Calculated properties

crystal	symmetry	case	functional	remark	result
added Sn atom in a-InGaZnO4	-	E_F − E_VBM = E_g/2	DD-PBE0 on r2SCAN geometries	not checked against measurements; a learned potential made the glass	most stable charge state 4 e
polar orthorhombic (Pca21) Hf0.5Zr0.5O2 with Y on 12.5% of the cation sites and compensating vacancies on 3.12% of the O sites	-	(001)-oriented film at -2% biaxial strain, single Hf14Zr14Y4O62 special quasirandom structure	r2SCAN+rVV10	-	volume per cation site 33.31 Å³; mean polar displacement of the anions from their fluorite sites 0.238 Å; mean in-plane stress (positive if tensile) -9.2 GPa
an isolated pair of neutral Sn and Pb atoms	-	lowest electronic state found, classical scattering by the repulsive part of the potential, Pb striking Sn at rest, by laboratory energy	scalar-relativistic r2SCAN	not checked against measurements	nuclear stopping cross section (at 275 eV) 747 eV Å²; nuclear stopping cross section (at 824 eV) 1500 eV Å²; nuclear stopping cross section (at 2745 eV) 2920 eV Å²; nuclear stopping cross section (at 8236 eV) 4900 eV Å²
the gas-phase reaction Al(CH2CHCH2)(C2H5)2 → Al(CH2CHCH2) + CH3CH2CH2CH3	-	-	r2SCAN+rVV10//PBE0-D3(BJ)	not checked against measurements	reaction enthalpy at 298 K 112.2 kJ/mol
D022 Al3Ta	I4/mmm	Al3Ti-type (D0_22) monocrystal with (001) top facet, current flow along [100], zero surface specularity	r2SCAN + a Boltzmann size-effect model	not checked against measurements; its bulk resistivity comes from a calculation that missed its lab check	thin-film resistivity at 295 K (5 nm thick) 57.2 μΩ cm; thin-film resistivity at 295 K (10 nm thick) 41.5 μΩ cm; thin-film resistivity at 295 K (20 nm thick) 32.8 μΩ cm
β-Ga2O3	-	Cr interstitial	r2SCAN with HSE06 band edges	a lower state may be missing; a further charge may be stable	highest stable charge 4 e; lowest stable charge 0.00 e
amorphous SiO2 with 4.1 OH per nm²	-	etch step (*O)3SiF + HCOOH(g) → (*O)2SiF(OCHO) + *OH (HCOOH breaking the Si-O back bond), at the Si that starts bonded to F at 1.59, O at 1.60, O at 1.61 and O at 1.63 Å, whose 1.63 Å bond breaks, 1.45 nm² cell	HSE06-D3(BJ)//r2SCAN+rVV10 with a CCSD(T) cluster correction	not checked against measurements; one patch of a glass that a learned potential made; one site of one small amorphous model; the reference surface relaxed to a lower form; the surface is metastable, as it has a lower form	adsorption energy before reaction (negative if bound) -0.81 eV; reaction energy (from the separated reactants to the product) -0.85 eV
reduced-density amorphous InGaZnO4 (ρ = 4.75 g cm⁻³)	-	In atom (neighbours O at 2.07, 2.08, 2.15, 2.18 and 2.36 Å; nearest metal Zn at 3.04 Å; 2.5 Å from the defect) at an O vacancy (charge +1; the missing O was bonded to 2 In and 1 Zn; nearest metals In at 2.0 Å, In at 2.5 Å, Zn at 2.7 Å, Ga at 3.3 Å and In at 3.6 Å)	HSE06 on r2SCAN geometries	not checked against measurements; a learned potential made the glass; this method's Ga and In couplings were 30 to 70% too small in two measured radicals; the isotropic part lacks core polarization; this form is never the stable one in HSE06	isotropic ¹¹⁵In hyperfine coupling 20.2 MHz; principal ¹¹⁵In hyperfine value (smallest in size) 16.4 MHz; principal ¹¹⁵In hyperfine value (middle in size) 17.2 MHz; principal ¹¹⁵In hyperfine value (largest in size) 27.0 MHz
oxygen interstitial (O_i) in a-In-Ga-Zn-O with In:Ga:Zn = 2:1:3	-	at a site where it rests at charge 0 as a peroxide ion, with O bonded to Zn at 2.01 Å, Zn at 2.01 Å, Zn at 2.05 Å, and O bonded to Zn at 1.92 Å, In at 2.20 Å	HISS	a learned potential made the glass; not checked against measurements, and a related check on crystals missed; one site in one model	transition level below conduction band (0/-2) 1.23 eV; transition level above valence band (0/-2) 1.92 eV
amorphous In-Ga-Zn-O (In:Ga:Zn = 1:4:1)	-	O atom (bonded to 3 Ga; 3.18 Å from the defect) at interstitial H (charge +1; as a hydroxyl; nearest metals Ga at 2.5 Å, Ga at 2.5 Å, Ga at 2.7 Å, Ga at 2.7 Å and Ga at 2.8 Å)	r2SCAN meta-GGA	such values missed their lab check; a learned potential made the glass	quadrupole coupling C_Q of ¹⁷O 5.81 MHz; field-gradient asymmetry η 0.74
TiI3 adsorbed on the Si-terminated TiSi(210) surface (b < c < a)	-	-	RPBE//rev-vdW-DF2	the same calculation in rev-vdW-DF2 missed its lab check	adsorption energy (negative if bound) -2.11 eV; formation energy (against Ti(s), HI(g) and H2(g)) -4.70 eV
amorphous gallium zinc oxide with an atomic Ga:Zn ratio of 1:1	-	Ga atom (bonded to 4 O; 3.40 Å from the defect) at an O vacancy holding one H (charge -1; as H on metal; the missing O was bonded to 1 Ga and 3 Zn; nearest metals Ga at 1.5 Å, Zn at 1.7 Å, Zn at 1.8 Å, Zn at 2.0 Å and Ga at 3.3 Å)	r2SCAN meta-GGA	such values missed their lab check; a learned potential made the glass; metals trap two of the electrons, and in HSE06 such forms are almost never as stable as charge +1	quadrupole coupling C_Q of ⁷¹Ga -18.3 MHz; field-gradient asymmetry η 0.53